formula; space group; case; theory; remark; result
monoclinic Al₃B₅N₅P₃; Cm; two-dimensional (2D) nanosheet, 2 layers; HSE06+D3(BJ); -; hole mass (harmonic mean over directions) 0.308 m_e
tetragonal LiAg₃Cl₄; I4̄2m; -; r²SCAN+D4+SOC; -; hole mass (harmonic mean over directions) 1.564 m_e
rhombohedral Lu₄Zr₃TiO₁₄; R3̄m; -; OFR2; doubtful; hole mass (harmonic mean over directions) 1.288 m_e
NaLi2Nb3Rh3In3; Imm2; -; DFT (LDA); doubtful; hole mass (harmonic mean over directions) 0.309 m_e
triclinic Ba₄Sn₃GeO₁₂; P1; -; DFT (r2SCAN); -; hole mass (harmonic mean over directions) 4.431 m_e
monoclinic Ag₂Ga₂S₃O; C2; -; DFT (PBEsol); doubtful; hole mass (harmonic mean over directions) 0.375 m_e
SnPb2Cd2S5; Cm; -; DFT (r2SCAN); -; hole mass (harmonic mean over directions) 0.400 m_e
monoclinic Mg₂GeSiO₆; P2₁/c; -; DFT (LDA); -; hole mass (harmonic mean over directions) 1.512 m_e
rhombohedral YBiC₃N₆; R3c; -; DFT (r2SCAN); doubtful; hole mass (harmonic mean over directions) 1.386 m_e
ZrTeS4; P2/m; -; r²SCAN+D3(BJ); -; hole mass (harmonic mean over directions) 0.215 m_e
tetragonal Ga₄AlSb₅; I4̄; -; DFT (PBEsol); -; "hole mass (harmonic mean over directions) 0.050 m_e; shear modulus (Hill average) 30.92 GPa; Young's modulus (Hill average) 77.50 GPa; elastic constant C11 87.59 GPa; elastic constant C12 31.54 GPa"
orthorhombic SrHN; Cmcm; -; optB88-vdW; -; hole mass (harmonic mean over directions) 0.547 m_e
tetragonal K₂MgGeSe₄; I4̄2m; -; SCAN; doubtful; hole mass (harmonic mean over directions) 0.865 m_e
monoclinic HfZr₃S₈; P2/m; -; DFT (LDA); -; hole mass (harmonic mean over directions) 0.732 m_e
monoclinic WMo₂Se₃Te₃; Cm; two-dimensional (2D) nanosheet, 2 layers; vdW-DF-cx; doubtful; hole mass (harmonic mean over directions) 0.631 m_e
monoclinic BiMoN₃; C2/c; -; DFT (PBEsol); -; "hole mass (harmonic mean over directions) 0.616 m_e; median energy of the optical transitions 3.455 eV"
Mg3Hg2Se5; I-4m2; -; BLYP+D3(BJ); -; hole mass (harmonic mean over directions) 0.360 m_e
CdI2-type SiS2; P-3m1; sheet, 3 layers; rVV10; doubtful: two programs disagree under rVV10; hole mass (harmonic mean over directions) 0.372 m_e
orthorhombic Ba₂CaS₃; Immm; -; SCAN; -; hole mass (harmonic mean over directions) 0.615 m_e
cubic LaCrF₆; Fm3̄m; -; DFT (r2SCAN); doubtful; hole mass (harmonic mean over directions) 8.626 m_e
BaSr2CaSb2O; I4mm; -; HLE16; -; hole mass (harmonic mean over directions) 0.430 m_e
trigonal manganese(II) fluorosulfate; P3̄; two-dimensional (2D) nanosheet, 2 layers; r²SCAN+D3(BJ); doubtful; hole mass (harmonic mean over directions) 4.044 m_e
orthorhombic WMoTe₄; Cmm2; two-dimensional (2D) nanosheet, 1 layer; r²SCAN+rVV10; -; hole mass (harmonic mean over directions) 0.500 m_e
monoclinic Al₄Te₅S; Cm; -; OFR2; -; hole mass (harmonic mean over directions) 0.414 m_e
trigonal MgMn₂O₈; P3̄m1; -; HSEsol; doubtful; hole mass (harmonic mean over directions) 2.834 m_e
monoclinic BaSr₂Te₃; C2/c; -; DFT (LDA); -; hole mass (harmonic mean over directions) 0.343 m_e
trigonal SrPtWO₆; P312; -; SCAN+rVV10; -; hole mass (harmonic mean over directions) 1.546 m_e
orthorhombic BaMg₂S₃; Immm; -; DFT (PBEsol); -; "hole mass (harmonic mean over directions) 0.488 m_e; shear modulus (Hill average) 32.34 GPa; Young's modulus (Hill average) 81.85 GPa; Poisson's ratio (Hill average) 0.266; longitudinal speed of sound in a polycrystal 5.408 km/s"
KNa7O4; Imm2; -; DFT (LDA); doubtful; hole mass (harmonic mean over directions) 4.342 m_e
cubic LiBa₄Bi₃O₁₂; Im3̄m; -; mBJ; -; hole mass (harmonic mean over directions) 1.501 m_e
triclinic HgTeCl; P1̄; two-dimensional (2D) nanosheet, 1 layer; r²SCAN+D3(BJ); -; hole mass (harmonic mean over directions) 0.250 m_e
monoclinic Cs₂RbCr₃Se₆; Cm; -; DFT (PBEsol); doubtful: two programs disagree under PBEsol; hole mass (harmonic mean over directions) 1.613 m_e